DFT results

We ran r2SCAN on NV (Fm-3m) (in shear on (110) along [1-10], other stresses relaxed) (remark: in r2SCAN the structure is unstable, or nearly so, even before it's strained; run without spin, though a magnetic state lies lower at the highest stress) and found that its length of the most stretched V–N bond at 17.5% shear strain is 2.291 Å, its length of the most stretched V–N bond at 21% shear strain is 2.350 Å, its length of the most stretched V–N bond at 24.5% shear strain is 2.410 Å and its length of the most stretched V–N bond at 28% shear strain is 2.472 Å. We ran r2SCAN+rVV10 on the reaction O-H* + GaMe3 → O-GaMe2* + CH4 (first ligand exchange) on monoclinic HfO2(-111), hydroxylated with 2.3 nm⁻² terminal OH, 2.3 nm⁻² bridging OH and 2.3 nm⁻² H2O (1.31 nm² cell) and found that its bond distance of the new Ga-O bond in the product state is 1.93 Å. When the Cu–Sn complex (Cu(i)–Sn(Si)) in α-quartz O2Si (P3221) (charge +2, spin 1/2, about C1 symmetry, nucleus: O with 2 Si at 1.62 to 1.65 Å, 2.58 Å from the atom with the most spin) is calculated with HSE06, the principal component of A(¹⁷O) with the smallest absolute value is -6.17 MHz, the principal component of A(¹⁷O) with the second-largest magnitude is -6.28 MHz, the largest-magnitude principal value of the ¹⁷O hyperfine tensor is -13.2 MHz and the A_iso^core(¹⁷O) is 1.42 MHz. We ran r2SCAN+rVV10 on free-standing TiO2 in the rutile structure (P42/mnm, (110) slab, thickness = 6 cation layers) (2×1 cell, bare, doped with 1 Y for Ti and 1 interstitial H per 38 Å² cell, dopants in the outermost cation layer) (remark: this method missed its lab check) and found that its yttrium segregation energy with respect to the slab center (negative values favor segregation) is -0.681 eV per Y.